Calculated properties

Formula  Space group  Case  Functional  Remark  Result
Hf2CuAl3 intermetallic  #166  -  r²SCAN  -  volumetric mass density 8.46 g/cm3; energy relative to the most stable decomposition products -25 meV per atom; cohesive energy 5.07 eV/atom; electronic DOS g(EF) 0.58 per eV per atom
K2ZnGeTe4  #121  -  r2SCAN+rVV10  -  bulk modulus B0 23 GPa
monoclinic Li2CO3  -  -  r²SCAN  -  equilibrium crystal shape (ECS) elongation 1.23; particle flatness (Wulff model) 2.02; area fraction of the dominant facet family in the Wulff shape 45 %; average surface energy γ_avg of the Wulff particle 0.416 J/m^2; formation energy E_f of 5 nm NPs -1.986 eV/atom; equilibrium crystal shape (ECS) sphericity Ψ 0.80
lanthanum copper antimonide (La4Cu3Sb8)  #121  -  r²SCAN  -  equilibrium crystal shape (ECS) elongation 1.1; particle flatness (Wulff model) 1; area fraction of the dominant facet family in the Wulff shape 27 %; average surface energy γ_avg of the Wulff particle 0.76 J/m^2; formation energy E_f of 5 nm NPs -0.721 eV/atom; equilibrium crystal shape (ECS) sphericity Ψ 0.97
InAsTe3  #36  (010) face  r2SCAN+rVV10  -  semilocal EA 4.77 eV; ionization potential (semilocal DFT) 5.20 eV
lithiotantite (LiTa3O8)  -  Zr on the Ta site  r2SCAN, against HSE06's band edges  -  donor transition level below the conduction band minimum 4.19 eV; energy separation between the deepest defect level and the nearest band edge 1.01 eV; acceptor level above the VBM 1.01 eV
palladium boride (Pd7B3)  #186  -  RPBE  on (10−10)  double-layer capacitance (RPBE) 17.3 μF/cm²; potential of zero charge (RPBE) -0.21 V
Rb2BaTa2O7  I4/mmm  -  LDA  -  formation energy per atom -3.05 eV/atom
CuSn12Si16P3  #1  -  HSE  -  calculated minimum direct energy gap 0.36 eV; calculated energy gap including spin-orbit interaction 0.24 eV
312 MAX phase Ti3GeC2  -  (10-10) face  r²SCAN  on (10−10), O next to Ti, H to C and Ti  activation barrier Ea for H2O(ads) dissociation calculated with the r2SCAN functional 0.46 eV; transition-state (TS) energy for H2O splitting at the r2SCAN level -0.341 eV
BaNi2Sn2  P4/nmm  -  r2SCAN+rVV10  -  formation energy per atom -0.39 eV/atom
silver indium gallium telluride (Ag2InGaTe4)  #82  (110) face  the study of adsorption in HSE06+D4 (starting from r2SCAN's structures)  -  HSE06-D4 Ead of H 0.01 eV